Calculations on Pb$_{5}$C$_{4}$Ge (Cm) with PET-OMAD-S (machine-learned potential) yield a bulk modulus of 75 GPa.

With GGA-PBEsol, we obtain for the hafnium selenide Hf$_{3}$Se (Cmcm) a bulk modulus of 132 GPa.